Computed values

BaMgPdAl [R3m] by MACE-MPA-0 (machine-learned potential) (remark: without LO-TO splitting) -> highest optical phonon frequency at Γ 280 cm⁻¹
Cd5Zn2S6Se [R3m, No. 160], neutral Cd_Zn center (next to 4 S), 42-atom supercell, referenced to the pure elements by DFT (LDA) (remark: doubtful: it includes the strain energy of another functional's geometry) -> formation energy E_f 0.02 eV
Nb8V [I4/mmm, No. 139] by DFT (LDA) -> DOS within ~0.4 eV of EF 1.448 states/eV per atom
Ta4Nb2Si2C7P [P3m1], far pair by HISS (remark: doubtful: it includes the strain energy of another functional's geometry) -> pair interaction energy (negative = attractive) -1.315 eV
NaAuO2 [Cmcm, No. 63], Ni_Au center, on 1 of 8 sublattice sites by DFT-r2SCAN -> ΔE_sub -1.68 eV
CaTlSBr [R3m, No. 160] by DFT-HSE06 -> calculated energy gap 3.10 eV
Cd2SnPbAs2Sb2 [C2, No. 5] by PET-MAD-S 1.6 (machine-learned potential) -> formation energy per atom -0.07 eV atom⁻¹
CuC4N2H4Cl2, neutral C_N center in a sheet, 26 atoms per supercell by TASK -> E_vac − E_VBM 5.87 eV
Sc6MoAs2 [P-62m, No. 189], Lu_Sc center (12-fold site), on 1 of 18 sublattice sites by DFT-HSE06 -> ΔE_sub 0.45 eV
ordered In0.8Al0.2As0.8Sb0.2 [I-4m2, No. 119], neutral As_i center, 30-atom supercell, referenced to the pure elements by DFT-r2SCAN -> formation energy E_f 2.59 eV
Ba2LaTaO6 [R-3, No. 148], Zr_La center, on 1 of 4 sublattice sites by DFT-PBEsol -> calculated largest eigenvalue gap in the neighborhood of the Fermi level 3.090 eV, calculated E_LUMO − E_HOMO 0.000 eV
GaAl2N2P [P1, No. 1], Sc_Al center (site 3 of 4), on 1 of 8 sublattice sites by WC (remark: doubtful: it includes the strain energy of another functional's geometry) -> ΔE_sub -1.47 eV
Ir2NiRu5Cu4 [Cm, No. 8] by DFT-PBEsol -> density ρ 13.01 g/cm3, mean nearest-neighbour distance 2.573 angstrom, a 9.163 angstrom, b lattice parameter 5.252 angstrom, c 6.379 angstrom, angle β between the conventional lattice vectors a and c 90.26 deg
Pd4Au7 [P-1] by DFT-PBEsol -> formation energy per atom -0.09 eV atom⁻¹
Sc3RhAu2 [P4/mmm, No. 123] by DFT-PBEsol -> Hill shear modulus 36.44 GPa, Young's modulus (Voigt–Reuss–Hill average) 99.79 GPa, c11 151.6 GPa, c12 119.2 GPa, c13 106.9 GPa, c33 176.8 GPa
ordered WSi1.5Ge0.5 [Amm2, No. 38] by LAK (remark: doubtful: it includes the strain energy of another functional's geometry) -> mixing enthalpy with respect to Cmcm WSi2 and Cmcm WGe2 28.51 meV/atom